We ran r²SCAN+rVV10 on a 6-atom Zn cluster on TiN(111) terminated by a complete F layer at the positions of the next N layer (most stable flat-lying geometry) (remark: an idealized termination) and found that its shortest Zn-Zn distance within the cluster is 2.58 Å, its shortest distance to a surface F atom is 3.11 Å, its net Bader charge on the cluster is 0.18 e, its net Hirshfeld spin moment on the cluster is 0.0 μB and its adhesion energy against the free cluster frozen in this shape (positive if bound) is 0.88 eV.

We ran r²SCAN+rVV10 on Zn_2 on hydroxylated monoclinic HfO₂(1̄11) (2.3 terminal, 2.3 bridging OH per nm²) (most stable flat-lying geometry) and found that its shortest Zn-Zn distance within the cluster is 2.65 Å, its shortest distance to a surface O atom is 2.13 Å, its net Bader charge on the cluster is 0.16 e, its net Hirshfeld spin moment on the cluster is 0.0 μB and its adhesion energy against the free cluster frozen in this shape (positive if bound) is 1.01 eV.

When Zn_4 on 2D hexagonal BN (monolayer) (most stable structure that is 3D or stands on the surface) is calculated with r²SCAN+rVV10, the shortest Zn-Zn distance within the cluster is 2.58 Å, the shortest distance to a surface N atom is 3.58 Å, the net Bader charge on the cluster is 0.05 e, the net Hirshfeld spin moment on the cluster is 0.0 μB and the adhesion energy against the free cluster frozen in this shape (positive if bound) is 0.42 eV.